First-principles data

formula  symmetry  case  functional  remark  result
melt-quenched amorphous InGaZnO4 (quench rate 3 K/ps)  -  O atom (bonded to 1 In and 3 Zn; 3.05 Å from the defect) at an O vacancy (charge +2; the missing O was bonded to 2 In and 1 Ga; nearest metals In at 2.5 Å, In at 2.6 Å, Ga at 2.6 Å, Ga at 3.2 Å and Zn at 3.2 Å)  HSE06 on r2SCAN geometries  such values missed their lab check; a learned potential made the glass  oxygen-17 quadrupolar coupling C_Q 3.72 MHz
cluster of 4 Ni atoms on the bare AlN(10-10) surface  -  unreacted with the surface  r2SCAN+rVV10  this method missed its lab check; the flat form isn't level  energy of the heaped or upright form less the flat-lying form 0.07 eV
C adatom on Co(0001)  -  -  transition-state theory on r2SCAN+rVV10 with RPBE's prefactor  this method missed its lab check on barriers  adatom hop rate per path along the easy diffusion direction at 25 °C 2.7e+10 s⁻¹; adatom hop rate per path along the easy diffusion direction at 100 °C 8.9e+10 s⁻¹; adatom hop rate per path along the easy diffusion direction at 250 °C 3.6e+11 s⁻¹
polar orthorhombic ZrO2 doped with 6.25% Sc (cation-site basis) with both compensating (1.56%) and uncompensated (3.12%) vacancies on the O sites  -  stress-free, one quasi-random Zr30Sc2O61 cell, single domain, axis 1 the long one and 3 along the polarization as counted from fluorite  HSE  not checked against measurements  elastic stiffness constant C44 80 GPa; elastic stiffness constant C55 72 GPa; elastic stiffness constant C66 104 GPa
CH3C(O)CHC(CH2)O on the mixed aluminum/iridium-terminated IrAl (110) surface  -  -  RPBE//rev-vdW-DF2  the same calculation in rev-vdW-DF2 missed its lab check  ΔE_form with CH4, H2O and H2 gases as the energy reference 6.44 eV
solid Nb(C5H4tBu)2Cl2  -  molecular crystal, space group P212121, 4 formula units per primitive cell  rev-vdW-DF2  this method missed its lab check on differences between like compounds; this functional's sublimation energies depend on the pseudopotentials  static sublimation energy without vibrational contributions 158.1 kJ/mol; ΔH_sub(298 K) estimated as ΔE_static − 2RT 153.2 kJ/mol; energy cost of breaking up the lattice into free molecules without geometry relaxation 163.4 kJ/mol; monomer relaxation energy E(optimized) − E(crystal geometry) -5.3 kJ/mol
reactant complex of the gas-phase ligand exchange ScCp3 + Al(CH3)3 → Sc(CH3)Cp2 + Al(CH3)2Cp  -  singlet  PW6B95-D3(BJ)//ωB97X-D3(BJ)  not checked against measurements  H(298 K) − ΣH(free reactants, 298 K) -40.3 kJ/mol
gaseous WOCl4(AsH3)  -  name: (arsine)tetrachlorooxotungsten  PBE0-D3(BJ)//ωB97X-D3(BJ)  not checked against measurements; DFT may falsely share the charge between the ion's pieces  adiabatic ionisation potential (AIP) for forming the cation as weakly bound fragments 9.11 eV
BaSi  Cmcm, no. 63  r2SCAN structure, axes c < a < b  GGA-PBEsol  -  average carrier speed at the Fermi level 4.22 ×10⁵ m/s
gas-phase dissociative ionization e⁻ + Ti(MeCp)I3 → TiI3 + MeCp⁺ + 2 e⁻  -  -  ωB97M-V//ωB97X-D3(BJ)  not checked against measurements; the double hybrid and the other functionals disagree; a ground state's spin is unsure  thermochemical onset at 0 K 11.17 eV
bare (-111) surface of monoclinic ZrO2  -  C atom (bonded to H and 2 C) of intact adsorbed hexafluoroacetylacetone (enol), coverage 0.75 per nm²  r2SCAN ΔSCF on r2SCAN+rVV10 geometries  its lab check passed, but had no case like this; at best metastable, as a reacted form is lower  C 1s binding energy (referenced to the vacuum level of the adsorbate-free surface, calibrated to one measured line) 289.46 eV
amorphous SiO2 with 4.1 OH/nm²  -  tricarbonyl(trimethylenemethane)ruthenium adsorbed on a full inhibitor layer of 1,2,4-triazole (bound by triazole + OH* → C2H2N3* + H2O; 3.4 per nm²), 1.45 nm² cell  transition-state theory on HSE06-D3(BJ)//r2SCAN+rVV10  not checked against measurements; one patch of a glass that a learned potential made; the slab has a lower form; with estimated vibrations  activation energy for molecular desorption from the Arrhenius equation at 250 °C 0.50 eV; log10[k_des,mol (s⁻¹)] at 150 °C 11.6; log10[k_des,mol (s⁻¹)] at 250 °C 12.7
the gas-phase reaction [Cd(NMe2)2]2 → 2 Cd(NMe2)2  -  -  a collision-limit estimate on r2SCAN-D4//PBE0-D3(BJ)  not checked against measurements  upper-limit estimate of log10(k∞ / s⁻¹) at T = 200 °C 5.2; upper-limit estimate of log10(k∞ / s⁻¹) at T = 300 °C 7.7; upper-limit estimate of log10(k∞ / s⁻¹) at T = 400 °C 9.4
hafnon (HfSiO4)  -  Si_Hf–F_O, charge -1, C1 symmetry  HSE06 at r2SCAN's lattice  -  F–Si bond length at the defect 1.610 Å
the aqueous cleavage of the Si-O bond of Si(OSiH3)(OH)2-OSiH3 (a cluster model of SiO2) by water (helped by H3PO4)  -  3 further explicit waters, etchant at 1 mol/L, associative path  ωB97M-V/SMD//B3LYP-D4  this method missed its lab check  relative electronic energy of the pre-reactive complex (separated reactants set to zero) -44.9 kJ/mol; relative electronic energy of TS1 (Si–O formation and H transfer, separated reactants set to zero) -3.1 kJ/mol; Eel(INT1, adduct) − Eel(separated reactants) -16.5 kJ/mol; electronic energy of the transition state involving 2 hydrogen transfers (TS2) referenced to the infinitely separated reactants 16.5 kJ/mol; electronic energy of the second reaction intermediate (adduct) measured from the reactants at infinite separation 6.5 kJ/mol; electronic energy of TS3 (Si–O bond cleavage and H transfer) relative to separated reactants 15.0 kJ/mol
Si3N4 (amorphous, 4.3 F and 4.3 NH per nm² of surface)  -  reaction HfCl4 → HfCl3* + Cl* (opening one of the surface's Si-N bonds), 1.16 nm² cell, gas at 10 Pa  transition-state theory on r2SCAN+rVV10  this method missed its lab check on sticking probabilities; its edge-sharing tetrahedra may be unusually reactive; one patch of a glass that a learned potential made; the saddle covers only part of the step; the slab has a lower form; with estimated vibrations  log10 of the attempt frequency for reaction from the adsorbed state in s⁻¹ at 250 °C 12.0; lg(k/s⁻¹) for the reaction starting from the adsorbed state, 250 °C 0.3
the gas-phase dissociation Ir(SiH3)(CO)3 → Ir(CO)3 + SiH3  -  -  CCSD(T)//ωB97X-D3(BJ)  not checked against measurements  0 K bond dissociation energy 3.19 eV
PtSi  Pnma, no. 62  freestanding 0.62-nm-diameter nanowire oriented along the [001] direction, 12 atoms per repeat, as Pt6Si6, 300 K, current along the wire  PBEsol + non-self-consistent spin-orbit coupling on rescaled r2SCAN geometries  not checked against measurements; partly reconstructed from the ideal cut; gapped, so only thermal carriers conduct and the value is very unsure  conductance in the ballistic limit 0.122 G₀; Sharvin conductance per unit area 0.0313 ×10¹⁵ S/m²; area-normalized ballistic conductance relative to bulk 0.0804; relative conductivity σ/σ_bulk (constant-τ approximation, same τ for both) 0.0142
zinc blende SiC  -  V_Si–V_C, 3C polytype, charge 0, spin 1, about C3v symmetry, nucleus: Si with 4 C at 1.83 to 1.91 Å, 1.83 Å from the atom with the most spin, mean of 3 alike  HSE  the isotropic part lacks core polarization  isotropic ²⁹Si hyperfine parameter A_iso 12.5 MHz; silicon-29 dipolar hyperfine coupling constant (A∥ − A_iso)/2 0.14 MHz
polar orthorhombic (Pca21) ZrO2 with Si on 6.25% of the cation sites, with the dopants filling adjacent cation planes in turn, normal to the polar phase's b axis  -  stress-free, Zr30Si2O64 cell  r²SCAN  not checked against measurements  unit-cell dimension a 5.301 Å; lattice constant b 5.048 Å; cell length c 5.090 Å
the gas-phase reaction ZnH → Zn + H  -  -  PBE0-D3(BJ)  -  Zn-H bond distance to the departing ligand in the reactant complex 1.599 Å; total Wiberg-Mayer bond order to the leaving ligand 0.59; compliance-based force constant of the bond that breaks 145 N/m; q_Bader(LG), reactant (LG = leaving group) -0.32 e; vertical electronic dissociation energy (unrelaxed fragments) 98 kJ/mol
amorphous TiO2 with 4.1 OH/nm²  -  reaction OH* + aniline → NHPh* + H2O, 1.46 nm² cell  HSE06-D3(BJ)//r2SCAN+rVV10  not checked against measurements; one patch of a glass that a learned potential made  adsorbed-product state energy with respect to the isolated reactants -0.98 eV; net reaction energy with reactants and products at infinite separation -0.19 eV; gaseous product desorption energy 0.79 eV
a single W adatom on monolayer MoTe2  -  unreacted with the surface  rev-vdW-DF2  the same calculation in r2SCAN+rVV10 missed its lab check; an atom lies within the surface; rests on an intact structure that is metastable against reacting with the surface  binding energy relative to the free atom (positive = bound) 5.34 eV
gaseous Ga(NMe2)(OiPr)2  -  -  PBE0-D3(BJ)  -  dipole moment of the molecule, μ 1.47 D; orbital energy of the HOMO -6.27 eV; theoretical energy difference between the LUMO and the HOMO 5.88 eV; zero point energy 731.2 kJ/mol; standard molar entropy at 298 K 555 J/(mol K); harmonic wavenumber of the most intense infrared absorption 2978 cm-1
oxygen vacancy near the interface between nitrided SiO2 and the polar faces of 4H-SiC  -  3.4 Å into the amorphous SiO2 from interface 2, the C face, (000-1), of 4H-SiC against nitrided SiO2, at a site bonded to 2 Si, Fermi level at the VBM of 4H-SiC, against O2 molecules  r²SCAN  one site in one model; not checked against measurements  defect formation energy E_f for q = 0 4.98 eV
diamond cubic Si  -  F_i–Sn_Si, charge 0, spin 1/2, about Cs symmetry, nucleus: Si with 4 Si at 2.33 to 2.36 Å, 5.42 Å from the atom with the most spin, mean of 2 alike  r2SCAN on HSE06 geometries  this charge is never the stable one; probably depends on the cell's size; the isotropic part lacks core polarization  isotropic ²⁹Si hyperfine parameter A_iso -36.8 MHz; silicon-29 dipolar hyperfine coupling constant (A∥ − A_iso)/2 -1.73 MHz
clean (110)-oriented InP surface  -  C atom (bonded to 3 H and C) of intact adsorbed EtOH, coverage 0.68 per nm²  PBEsol ΔSCF on r2SCAN+rVV10 geometries  its lab check passed, but had no case like this  C 1s binding energy (referenced to the vacuum level of the adsorbate-free surface, calibrated to one measured line) 290.20 eV
gas-phase dissociation InMe(NMe2) → InMe + NMe2  -  -  r2SCAN-D4//ωB97X-D3(BJ)  not checked against measurements  0 K bond dissociation energy 1.06 eV
a-In–Ga–Zn–O with cation ratio In:Ga:Zn = 2:2:1  -  Ga atom (bonded to 4 O at 1.83 to 1.93 Å), defect-free, quenched sample 1  r2SCAN with semicore states  such values missed their lab check; a learned potential made the glass  C_Q(⁷¹Ga) 22.1 MHz
gaseous Mo(NtBu)(NMe2)2⁻  -  doublet, anion of: (tert-butylimido)bis(dimethylamido)molybdenum  ωB97X-D3(BJ)  -  shortest central atom–ligand distance d(Mo–N) 1.742 Å; max. central atom-ligand distance d(Mo-N) 2.012 Å; N-Mo-N bond angle (min.) 115 °; largest N–Mo–N bond angle 123 °
the aqueous cleavage of the In-P bond of InCl2(H2O)-PH2 (a cluster model of InP) by acid hydrolysis with H3O⁺  -  3 further explicit waters, etchant at 1 mol/L, hydrolysis  PBE0-D3(BJ)/SMD//B3LYP-D4  this method missed its lab check; includes the metal's uptake of water; the metal may hold too few waters  Gibbs free energy of association of the separated reactants into the reactant complex at 25 °C 20.1 kJ/mol; ΔG‡ of the first step (H transfer) measured from the separated reactants at 25 °C 62.2 kJ/mol; free-energy change at 25 °C from the separated reactants to the intermediate with the bond unbroken and no new group besides water on the metal 16.5 kJ/mol; Gibbs energy at 25 °C of the second transition state, where the indium–phosphorus bond breaks, referenced to infinitely separated reactants 34.9 kJ/mol; G(product complex) − G(separated reactants) at 25 °C 28.0 kJ/mol
bare (-111) surface of monoclinic HfO2  -  C atom (bonded to 3 H and N; one of 5 alike) of intact adsorbed HfCp(NMe2)3, coverage 0.76 per nm²  HSE06 ΔSCF on r2SCAN+rVV10 geometries  its lab check passed, but had no case like this  C 1s binding energy (referenced to the vacuum level of the adsorbate-free surface, calibrated to one measured line) 290.22 eV